Simulation summary

Within DFT-PBEsol, a sheet of WTe2 (+2% biaxial strain in its plane) is found to have an energy relative to the unstrained cell of 9.261 meV/atom and a mean in-plane stress, positive in tension of 2.071 N/m.
Within vdW-DF-cx, W2MoO9 (space group Cmmm, no. 65) ((010)-plane biaxial strain: +2%) is found to have an energy relative to the unstrained cell of 17.31 meV/atom and a mean in-plane stress, positive in tension of 8.778 GPa.
ordered Zn0.5Cd0.5Te (space group P-4m2, no. 115) ((001)-plane biaxial strain: +1.2%) was studied in DFT-PBE, where its energy relative to the unstrained cell equals 1.382 meV/atom and its mean in-plane stress, positive in tension equals 0.591 GPa.
KFeSe2 (space group C2/c) (+3% biaxial strain in the (001) plane, other dimensions held) was studied in PET-OMat-S (machine-learned potential) (remark: not the ground state), where its energy relative to the unstrained cell equals 4.600 meV/atom and its mean in-plane stress, positive in tension equals 0.799 GPa.
4H-BaMnO3 (biaxially strained by +3% in the (11-20) plane, cell otherwise fixed) was studied in PET-OMat-S (machine-learned potential) (remark: not the ground state), where its energy relative to the unstrained cell equals 18.91 meV/atom and its mean in-plane stress, positive in tension equals 6.992 GPa.
Within PBE+D3(BJ), ordered MoSe1.75Te0.25 (space group Pm, no. 6) ((001)-plane biaxial strain: +4.5%) is found to have an energy relative to the unstrained cell of 48.21 meV/atom and a mean in-plane stress, positive in tension of 8.086 GPa.
FeAsS (space group P21/c) (-1.5% biaxial strain in the (001) plane) was studied in DFT (r2SCAN), where its energy relative to the unstrained cell equals 8.327 meV/atom and its mean in-plane stress, positive in tension equals -6.423 GPa.
ScGaO3 (space group R3c, no. 161) ((0001)-plane biaxial strain: +1%) was studied in DFT-PBE, where its energy relative to the unstrained cell equals 2.338 meV/atom and its mean in-plane stress, positive in tension equals 3.641 GPa.
K6ZnSe4 (space group P63mc, no. 186) (biaxially strained by +1.5% in the (0001) plane, cell otherwise fixed) was studied in PET-OMat-S (machine-learned potential), where its energy relative to the unstrained cell equals 2.111 meV/atom and its mean in-plane stress, positive in tension equals 0.646 GPa.
Within PET-OMat-S (machine-learned potential), FeNiGe2 (space group Pmc21, no. 26) ((001)-plane biaxial strain: -1.5%) is found to have an energy relative to the unstrained cell of 3.145 meV/atom and a mean in-plane stress, positive in tension of -2.605 GPa.
Within PET-OMat-S+D3(BJ) (machine-learned potential), IrCuF8 (space group Imm2, no. 44) (-1.5% [100] uniaxial strain) is found to have an energy relative to the unstrained cell of 0.988 meV/atom and a uniaxial stress, positive in tension of -1.592 GPa.
CaPt2Al9 (space group P6/mmm, no. 191) ((0001)-plane biaxial strain: +2%) was studied in MACE-MPA-0 (machine-learned potential), where its energy relative to the unstrained cell equals 5.326 meV/atom and its mean in-plane stress, positive in tension equals 1.955 GPa.